DFT results

Calculations on the Zn_Fe defect in CoFe₃Nb₂ (space group P6₃/mmc, #194) (1 of 18 replaced) with BEEF-vdW yield a near-Fermi-level density of states (DOS, window half-width ≈ 0.4 eV) of 1.355 states/eV per atom, an electron spin polarization in an energy window around E_F of -6.33 %, a net spin magnetic moment per cell of 32.08 Bohr magnetons and a max. atomic spin moment m_s of 1.894 Bohr magnetons.

With r²SCAN, we obtain for the (10-10) surface of Sc3Rh4Cu (space group R-3m) (5.1 Å film) a γ_surf of 1.98 J m⁻².

Calculations on the (11-20) surface of CoPtNi5 (space group R3m) (6.4 Å film) with PBEsol yield a near-Fermi-level density of states (DOS, window half-width ≈ 0.2 eV) of 1.541 states/eV per atom, an electron spin polarization in an energy window around E_F of -73.68 % and a max. atomic spin moment m_s of 1.938 Bohr magnetons.

Calculations on a (112̄0)-oriented CuNi₂Ru surface (space group R3m, #160) (film thickness 3.8 Å) with r²SCAN yield a calculated bandgap of 0.00 eV.

Calculations on a neutral Se vacancy (next to 4 Zn) in Be2Zn3S3Se2 (space group R3m) (70-atom cell) with r²SCAN yield an average outward relaxation of the first-neighbor shell around the defect of -0.325 Å and a maximum host-atom displacement of 0.622 Å.

Calculations on the P_O defect (next to 3 Ca and 3 Mg) in Ca₂MgO₃ (space group P3̄m1, #164) (1 of 12 replaced) with GW (G0W0 from r2SCAN) yield a calculated largest spacing between adjacent energy levels near the Fermi level of 2.716 eV and a calculated energy separation between the highest filled and lowest empty states of 1.633 eV.

With r²SCAN, we obtain for the neutral Arᵢ defect in O₆PoPtSr (space group P312, #149) (27-atom cell, chemical potentials of the pure elements) an E_form of 2.54 eV.

With HISS, we obtain for Al₂B₂Fe₂Pd (space group Cmmm, #65) a near-Fermi-level density of states (DOS, window half-width ≈ 0.4 eV) of 0.163 states/eV per atom, an electron spin polarization in an energy window around E_F of -4.02 % and a max. atomic spin moment m_s of 2.111 Bohr magnetons.

With PET-OMat-S (machine-learned potential), we obtain for Pd₅V₂ (space group C2/c, #15) an average volume per atom of 14.8 Å³/atom.

With SevenNet-l3i5 (machine-learned potential), we obtain for a (010)-oriented Ga₄P₃Sb surface (space group Cm, #8) (film thickness 5.9 Å) a γ_surf of 0.61 J m⁻².

With r2SCAN+D3(BJ), we obtain for As9Se4S2 (space group P-1) (remark: doubtful: the cells may differ in a second way, such as a distortion that only some of them made, so their differences needn't come from the stated change) a near-Fermi-level density of states (DOS, window half-width ≈ 0.4 eV) of 0.391 states/eV per atom and an As₃Se₂–As₃S₂ mixing energy (R3̄m endmembers as reference) of -6.590 meV per atom.

With LDA, we obtain for a (001)-oriented VW₂ surface (space group I4/mmm, #139) (film thickness 9.2 Å) a γ_surf of 4.90 J m⁻².

With PBEsol, we obtain for CsCaMnCl6 (space group C2) a net magnetization of 0.44 μ_B/atom.

With HSE12s, we obtain for a (001) slab of CdHgTe₂ (around 12 Å in thickness, indices relative to the ordered structure's axes, outermost Te exchanged for S) an IP of 5.29 eV.

With HSE06, we obtain for Al₁₁Cu₂GaTi₂ (space group P1, #1) (two widely spaced dopants) (remark: doubtful: it includes the strain energy of another functional's geometry) an E_int of the pair (< 0 for attraction) of -0.157 eV.

With HSE06+D3, we obtain for HfZrTiSe6 (space group P312) a calculated bandgap of 0.69 eV.

Calculations on the (110) surface of Ti3MoCu2 (space group P4/mmm) (8.9 Å film) with LDA yield a near-Fermi-level density of states (DOS, window half-width ≈ 0.2 eV) of 1.190 states/eV per atom.

With PBEsol, we obtain for a (101̄0)-oriented Ni₂RhTe₆ surface (space group P3̄1m, #162) (film thickness 17.5 Å) an E_vac − E_F of 4.87 eV.

With HSE06, we obtain for a neutral S vacancy (next to 1 Hf and 2 Zr) in a sheet of HfZrS4 (24-atom cell) (remark: doubtful: the moment doesn't fit the electron count, so bands are partly filled on this k-mesh) a calculated largest spacing between adjacent energy levels near the Fermi level of 2.120 eV, a calculated energy separation between the highest filled and lowest empty states of 0.000 eV, a net spin magnetic moment per cell of 1.5 Bohr magnetons and a max. atomic spin moment m_s of 0.347 Bohr magnetons.

With PBEsol, we obtain for the neutral S_Cd defect in CdPb₂SSe₂ (space group I4mm, #107) (30 atoms/cell) a near-Fermi-level density of states (DOS, window half-width ≈ 0.4 eV) of 0.273 states/eV per atom.

With HSE06, we obtain for the Cl_S defect (site 1 of 3) in a sheet of S₃SeTaW (1 of 18 replaced) a near-Fermi-level density of states (DOS, window half-width ≈ 0.4 eV) of 0.245 states/eV per atom.

With HSE06, we obtain for a (110)-oriented Co₄NiPd₂Pt₃ surface (space group P4/mmm, #123) (film thickness 7.5 Å) (remark: doubtful: the cells may be in different spin or electronic states, so their differences needn't come from the stated change) a near-Fermi-level density of states (DOS, window half-width ≈ 0.2 eV) of 0.316 states/eV per atom, an electron spin polarization in an energy window around E_F of -37.65 % and a max. atomic spin moment m_s of 2.510 Bohr magnetons.

With r²SCAN, we obtain for the As_S defect (next to 6 Mg) in CdMg₆S₈Zn (space group P4/mmm, #123) (1 of 16 replaced) (remark: doubtful) a calculated largest spacing between adjacent energy levels near the Fermi level of 0.546 eV.

Calculations on a (001)-oriented CuSeTe surface (space group P2₁3, #198) (film thickness 6.3 Å) with PBEsol yield a γ_surf of 0.23 J m⁻².